Crystal  Space group  System  Theory  Result
Pd2B  Pnnm  -  r2SCAN  mean density of states in a window of roughly ±0.4 eV centred on EF 0.257 states/eV per atom
GeNb₂SiSb₂  P4̄m2, #115  -  r2SCAN  mean density of states in a window of roughly ±0.4 eV centred on EF 0.215 states/eV per atom
Mo₂Ge  P3̄1m, #162  -  HSE06  mean density of states in a window of roughly ±0.4 eV centred on EF 0.400 states/eV per atom
WAlS₄  P2₁/c, #14  -  LDA  mean density of states in a window of roughly ±0.4 eV centred on EF 0.439 states/eV per atom
MgCr₂O₅  Cmcm, #63  -  r2SCAN+rVV10  mean density of states in a window of roughly ±0.4 eV centred on EF 0.265 states/eV per atom; spin polarization near the Fermi level 100 %; maximum spin magnetic moment on a single atom 1.685 μB
Sr₃CaN₄H₂  P1, #1  -  PBEsol  mean density of states in a window of roughly ±0.4 eV centred on EF 0.381 states/eV per atom; G_Hill 22.68 GPa; polycrystalline Young's modulus (Hill) 58.09 GPa; highest phonon frequency at q = 0 for the cell used in the calculation 1292 1/cm; ΔE_mix vs. C2/c Sr₂N₂H and C2/c Ca₂N₂H 5.451 meV atom⁻¹; VRH Poisson's ratio 0.281
CuWSe₄  P2/c, #13  -  LDA  mean density of states in a window of roughly ±0.4 eV centred on EF 0.579 states/eV per atom
Y6CN2O3  C2/m  -  HSE06  mean density of states in a window of roughly ±0.4 eV centred on EF 0.173 states/eV per atom; ΔE_mix vs. R3̄m Y₂NO and R3̄m Y₂CO -32.17 meV atom⁻¹
PtCoNi₂Ge₂  P4mm, #99  -  r2SCAN  mean density of states in a window of roughly ±0.4 eV centred on EF 0.789 states/eV per atom; highest phonon frequency at q = 0 for the cell used in the calculation 339.4 1/cm; ΔE_mix vs. P4mm PtNi₃Ge₂ and P4mm PtCo₃Ge₂ 32.94 meV atom⁻¹
Zr₃Co₄Ge₄  Immm, #71  -0.8% (001) biaxial strain  HSE06  mean density of states in a window of roughly ±0.4 eV centred on EF 0.383 states/eV per atom; total energy per atom referenced to zero strain 2.209 meV atom⁻¹; average in-plane stress (σxx + σyy)/2 (tensile > 0) -3.120 GPa
Fe₆Al₃VSi₂  Cmmm, #65  uniaxial [001] strain of +1.6%, laterally clamped  HISS  mean density of states in a window of roughly ±0.4 eV centred on EF 0.275 states/eV per atom; total energy per atom referenced to zero strain 4.075 meV atom⁻¹; σ (uniaxial, tension positive) 7.364 GPa
Os₂AlInO₈  P1̄, #2  -  r2SCAN  mean density of states in a window of roughly ±0.4 eV centred on EF 0.266 states/eV per atom; spin polarization near the Fermi level -3.81 %; maximum spin magnetic moment on a single atom 1.291 μB
Co₂NiSi₃P₆  C2, #5  external pressure of 8 GPa  HSE06  mean density of states in a window of roughly ±0.4 eV centred on EF 0.188 states/eV per atom
La2Al2Se  C2/m  -  TPSS  mean density of states in a window of roughly ±0.4 eV centred on EF 0.428 states/eV per atom
Y₄Hf₃ZrP₄  C2/m, #12  -  MS-PBEl  mean density of states in a window of roughly ±0.4 eV centred on EF 0.805 states/eV per atom
TaAsSe  Pbcm  -  PBEsol  mean density of states in a window of roughly ±0.4 eV centred on EF 0.516 states/eV per atom; G_Hill 56.23 GPa; polycrystalline Young's modulus (Hill) 147.3 GPa; VRH Poisson's ratio 0.310; polycrystalline longitudinal sound velocity 4.555 km s⁻¹; vt (polycrystal) 2.389 km s⁻¹
hexagonal titanium diboride  -  -  r2SCAN+rVV10  mean density of states in a window of roughly ±0.4 eV centred on EF 0.135 states/eV per atom
In3GaN2SbAs  Cm  -  r2SCAN+SOC  mean density of states in a window of roughly ±0.4 eV centred on EF 0.092 states/eV per atom
CrNiAuPd  Pmmm, #47  -  r2SCAN  mean density of states in a window of roughly ±0.4 eV centred on EF 0.922 states/eV per atom; spin polarization near the Fermi level 78.60 %; highest phonon frequency at q = 0 for the cell used in the calculation 259.0 1/cm; maximum spin magnetic moment on a single atom 3.521 μB; ΔE_mix vs. P4/mmm CrAu₂Pd and P4/mmm CrNi₂Pd 36.80 meV atom⁻¹
Cd₃HgSb₄As₄  R3m, #160  under biaxial strain of +4.5% in the (0001) plane, other dimensions fixed  AM05  mean density of states in a window of roughly ±0.4 eV centred on EF 0.391 states/eV per atom; average in-plane stress (σxx + σyy)/2 (tensile > 0) 3.355 GPa
MoPt₅  P2/m, #10  -  TPSS  mean density of states in a window of roughly ±0.4 eV centred on EF 1.062 states/eV per atom
In₂Sc₃P₅  C2/m, #12  -  PBEsol  mean density of states in a window of roughly ±0.4 eV centred on EF 0.248 states/eV per atom
HgSnBiAs  I2₁2₁2₁, #24  -  HSE06  mean density of states in a window of roughly ±0.4 eV centred on EF 0.116 states/eV per atom
HfSe  P6₃/mmc, #194  -  WC  mean density of states in a window of roughly ±0.4 eV centred on EF 0.325 states/eV per atom